Calculated properties

Compound & Symmetry & Case & Method & Remark & Result \\
\hline
GaEt3 adsorbed on Ge(100)-(2×1), with one Cl on each dimer atom & - & coverage 0.78 per nm², intact & r2SCAN+rVV10 & not checked against measurements; at best metastable, as a reacted form is lower in r2SCAN+rVV10 & adsorption energy E$_{ads}$ (negative = exothermic) -0.54 eV \\
ZnO & - & Ga$_{\mathrm{Zn}}$-Na$_{\mathrm{Zn}}$ associate, in its lowest form at each charge & DFT-HSE06 & not checked against measurements & P$_{min}$ (q = 0), lowest principal value of the elastic dipole tensor P$_{ij}$ (P > 0 for expansion) 3.1 eV; second-largest principal component of the elastic dipole tensor for charge state 0 (positive if the defect expands the lattice) 4.0 eV; maximum eigenvalue of the elastic dipole tensor P$_{ij}$ for q = 0 (positive = expansive) 5.0 eV \\
MgSiO$_{3}$ glass & - & reaction Mg-O + H2 → Mg-H + H-O of one molecule with one Mg-O bond, at one 1.99 Å bond picked as typical, with the attacked Mg bonded to 5 O, and the leaving O to 1 Si and 2 Mg at angles of 121° and 145° to the bond, with the molecule beside it, before it reacts & r2SCAN+rVV10 & a learned potential made the glass & d(Mg–O) between the attacked and leaving atoms 2.00 angstrom; internuclear distance r between the target magnesium and the molecule's hydrogen atom that attacks it 3.32 angstrom; H(attacking)–H(transferred) distance 0.75 angstrom; interatomic distance between the departing O and the migrating H 2.31 angstrom \\
gas-phase reaction AlMeCl2 → AlMeCl + Cl & - & - & a collision-limit estimate on r2SCAN-D4//PBE0-D3(BJ) & not checked against measurements & log10 of the upper limit to the high-pressure-limit rate constant (s⁻¹) at 200 °C -37.3; log10 of the upper limit to the high-pressure-limit rate constant (s⁻¹) at 300 °C -27.9; log10 of the upper limit to the high-pressure-limit rate constant (s⁻¹) at 400 °C -21.3 \\
the aqueous reaction HF + SiH3(NH2) → SiH2F(NH2) + H2 & - & undissociated molecules at 1 mol/L in pure water, no explicit solvent & ωB97M-V/C-PCM//B3LYP-D4 & checked against only a few measurements & change in Gibbs energy on reaction at 25 °C -125.6 kJ mol⁻¹ \\
Zr grain-boundary diffusion in fcc Rh along the Σ5 (310)[001] symmetric tilt boundary & - & - & DFT-PBEsol & the same calculation in r2SCAN missed its lab check & excess energy of Zr on a substitutional site over the most favorable Zr configuration there 0.00 eV; ΔE of the Zr interstitial or interstitialcy vs. the most stable Zr configuration there 0.97 eV \\
amorphous In-Ga-Zn-O (In:Ga:Zn = 1:1:2) & - & O atom (neighbours Zn at 1.87 Å (which has 3 O), Zn at 2.06 Å (4 O), In at 2.23 Å (5 O), In at 2.30 Å (5 O); 3.11 Å from the defect) at an O vacancy (charge +2; the missing O was bonded to 2 In and 2 Zn; nearest metals Zn at 2.3 Å, In at 2.3 Å, In at 2.4 Å, Zn at 2.9 Å and Zn at 3.2 Å) & DFT-r2SCAN & not checked against measurements; a learned potential made the glass; includes a lasting rearrangement of the glass; without the cell's charged background, about 0.2 eV higher per unit of positive charge; with the core hole its sign may differ & initial-state contribution to the O 1s binding energy shift from the average over O atoms in the defect-free film 0.52 eV; defect-induced initial-state shift in the O 1s binding energy of the same atom 1.01 eV \\
ruthenium(0001) carrying a quarter monolayer of oxygen in hcp hollows, (2×2) & - & band of the Hf-O stretch of O bonded to Hf and two Ru (one mode per cell) at the reacting site after the step HfCl4 → HfCl3* + Cl*, 1.0 nm² cell & rev-vdW-DF2 & such values missed their lab check in r2SCAN+rVV10; the product may have lower forms & harmonic vibrational wavenumber ν̃ 563 1/cm \\
Ti$_{2}$N & P4$_{2}$/mnm, No. 136 & Re impurity, rich limits set by the pure elements or spontaneous vacancies, ignoring other compounds & RPBE on r2SCAN geometries & not checked against measurements; a lower, disordered structure isn't counted; this route is in doubt & Q$_{int}$ (equilibrium, Ti-rich, from the most stable site) 4.30 eV; Q$_{int}$ (equilibrium, N-rich, from the most stable site) 6.07 eV \\
amorphous In-Ga-Zn oxide (In:Ga:Zn = 4:1:1) & - & Ga atom (bonded to 4 O; 2.61 Å from the defect) at an O vacancy (charge +2; the missing O was bonded to 2 In and 1 Ga; nearest metals In at 2.3 Å, Ga at 2.6 Å, In at 2.8 Å, Zn at 3.0 Å and In at 3.8 Å) & HSE06 on r2SCAN geometries & such values missed their lab check; a learned potential made the glass & ⁷¹Ga quadrupolar coupling constant C_Q 28.1 MHz \\
ZnInGaO$_{4}$ & R3m, No. 160 & O vacancy, ordered model, (3 Ga + 1 Zn)-coordinated O site, charge +2, no free-carrier scattering, 1e20 defects/cm³, averaged over directions & PBEsol (partly with r2SCAN force constants) + T-matrix and Boltzmann transport & the same calculation in r2SCAN missed its lab check on dopants that give free carriers; the defect's scattering is probably a little low; the change in the bonds probably reaches beyond the atoms calculated; the real, disordered material conducts heat much less well; probably a little high, from the phonon mesh; a lower structure may have been missed; this charge state may not be the stable one & defect-induced thermal resistivity at 300 K 10 m K/kW \\
α-Al$_{2}$O$_{3}$(0001) (hydroxylated, bridging OH: 15.3 nm⁻²) & - & band of the O-H stretch of hydrogen-bonded OH bonded to two Al and Zn (the higher in wavenumber of 2 such; one mode per cell) at the reacting site after the step O-SiMe3* + ZnEt2 → O-ZnEt* + SiMe3Et (earlier: SiMe3(NMe2) binds at O-H and loses NMe2 as HNMe2), 1.4 nm² cell & DFT-PBEsol & another conformer than in r2SCAN+rVV10; the product may have lower forms & average length of the stretching bonds 0.985 angstrom \\
amorphous Al2O3 between TiN(001) electrodes & - & O atom (bonded to 3 Al at 1.73 to 1.82 Å; 2.6 Å from the defect's centre; 3.7 Å into the amorphous Al2O3 from the electrode's outer plane) at N on O's site (2.1 Å into the amorphous Al2O3 from the electrode's outer plane) in a stack & PBEsol ΔSCF on r2SCAN geometries & atoms' shifts narrowly missed their lab check; one small model of the interface; the stack has a lower, rebuilt form; the oxide's binding energies are probably too high & O 1s BE (vs. E$_{F}$, calibrated to one measured line) 532.24 eV \\
W & Pm-3n, No. 223 & Fe diffusing interstitially & RPBE on r2SCAN geometries & the same calculation in r2SCAN missed its lab check & highest saddle-point energy relative to the substitutional solute 4.91 eV \\
gaseous GaMe(OMe)2 & - & name: dimethoxo(methyl)gallium & binary-encounter-Bethe (BEB) theory on G0W0 levels//ωB97X-D3(BJ) & not checked against measurements & total ionization cross section at an incident electron energy of 100 eV 15.7 Å²; total ionization cross section at an incident electron energy of 200 eV 13.0 Å²; total ionization cross section at an incident electron energy of 500 eV 8.07 Å²; total ionization cross section at an incident electron energy of 1000 eV 5.04 Å² \\
amorphous Ga-Zn oxide (Ga:Zn = 1:2) & - & O atom (bonded to 2 Ga and 1 Zn; 3.01 Å from the defect) at interstitial H (charge -1; as H on metal; nearest metals Zn at 1.6 Å, Zn at 1.8 Å, Ga at 3.2 Å, Ga at 3.4 Å and Zn at 3.5 Å) & LAK on r2SCAN geometries & such values missed their lab check; a learned potential made the glass; usually not the lowest form at this charge; includes a lasting rearrangement of the glass & ¹⁷O quadrupolar coupling constant C_Q 4.58 MHz \\
SiO$_{2}$/Si(110) interface & - & Si atom (bonded to 3 O at 1.62 to 1.63 Å and 1 Si at 2.55 Å; 1.3 Å from the defect's centre; 5.3 Å into the amorphous SiO2 from the other interface) at an O vacancy (charge 0; 5.5 Å into the amorphous SiO2 from the interface) in a stack & PBEsol ΔSCF on HSE06 geometries & atoms' shifts narrowly missed their lab check; one small model of the interface; the frozen core made Si's shifts 12% too large in test molecules & ΔE$_{B}$(Si 2p) relative to the same atom in the defect-free system -0.54 eV; Si 2p initial-state shift referenced to the same atom without the defect 0.04 eV; final-state contribution to the Si 2p core-level shift relative to the same atom without the defect -0.58 eV \\
hydroxylated hexagonal La2O3(0001), with 10.0 OH per nm² & - & Ta atom (in C8H20N2OTa; bonded to 2 N and O, and to 2 O of the surface) of the adsorbed product of the step O-Ta(NtBu)(NEt2)2* + H2O → O-Ta(NtBu)(NEt2)(OH)* + HNEt2 (earlier: Ta(NtBu)(NEt2)3 binds at O-H and loses NEt2 as HNEt2), coverage 0.83 per nm² & HSE06 ΔSCF on r2SCAN+rVV10 geometries & its lab check passed, but had no case like this; one of several forms of this termination; the surface is metastable, as it has a lower form; its calibration, in a metal, may not carry over; the product may have lower forms; a little less sure, as it converged slowly; less sure for a transition metal in a compound & Ta 4f7/2 BE (vs. E$_{vac}$ of the adsorbate-free surface, one-point calibration to experiment) 27.98 eV \\
free-standing (112) slab of tetragonal (P42/nmc) HfO$_{2}$ with 8 cation layers & - & indexed on a 3.6 × 3.6 × 5.2 Å cell, with 1 × (O replaced by NH) on each face per 36 Å² cell & r2SCAN+rVV10 & the same calculation in HSE06 missed its lab check; it may have no barrier to the lower form; sensitive to the arrangement of H; only metastable; the k-mesh can miss a band edge & ionization energy from the bulk VBM averaged over both surfaces 6.52 eV \\
Si & - & Au$_{\mathrm{Si}}$-In$_{\mathrm{Si}}$ associate, charge 0, spin 1, about C3v symmetry, nucleus: Si with 4 Si at 2.35 to 2.36 Å, 5.72 Å from the atom with the most spin, mean of 3 alike & r2SCAN on HSE06 geometries & the ground state is unsure; the isotropic part lacks core polarization & ²⁹Si a$_{iso}$ -6.72 MHz; axial spin-dipolar term b of the ²⁹Si A-tensor (A∥ = a$_{iso}$ + 2b) -1.50 MHz \\
Sn at the coincidence-site interface formed by Ru(0001) and low (α) quartz SiO$_{2}$(0001) with O termination & - & one solute atom per 0.82 nm², matched at 13:4 surface cells, rotated by 13.9°, SiO2 strained by -0.9% and -0.9% & DFT-PBEsol & the same calculation in r2SCAN missed its lab check; an idealized interface, with no sites tried inside the SiO2; the fracture surfaces are metastable; the bare oxygen-rich face may have a lower form & solute-induced change in the work of separation per solute atom in the Rice-Wang model, solute on the Ru side after fracture (negative = embrittling) -1.01 eV \\
the aqueous cleavage of the Si-N bond of SiF3-NHSi(CH3)3 (a cluster model of SiCN) by F⁻ & - & 3 further explicit waters, etchant at 1 mol/L, associative path & r2SCAN-D4/SMD//B3LYP-D4 & this method missed its lab check & Int3 adduct free energy vs. free reactants (25 °C) -49.7 kJ mol⁻¹; ΔG$_{TS4}$ relative to the sum of the isolated reactants (Si-N scission, T = 25 °C) -22.6 kJ mol⁻¹; relative free energy of the product complex (PC) at 25 °C, with the sum of the isolated reactants set to zero -47.8 kJ mol⁻¹ \\
bare GaAs(110) & - & band of the rock of CH3 bonded to N (the lower in wavenumber of 2 such; 3 modes per cell) at the reacting site after the step SiMe3(NMe2) → SiMe3* + NMe2*, 1.4 nm² cell & r2SCAN+rVV10 & the product may have lower forms & harmonic wavenumber of the lowest mode in the band 1076 1/cm; upper end of the band's harmonic frequency range 1141 1/cm \\
Al(C2H5)2Cp adsorbed on Al-terminated Ni2Al3(10-11) & - & - & detailed balance with unit sticking on rev-vdW-DF2 & this method missed its lab check on binding energies; an adsorbate's ring lies on the surface, and has nearly left its metal; some starts fell apart, so it may be short-lived & lg(k$_{des}$/s⁻¹) at T = 200 °C -3.1; lg(k$_{des}$/s⁻¹) at T = 300 °C 0.7; lg(k$_{des}$/s⁻¹) at T = 400 °C 3.4 \\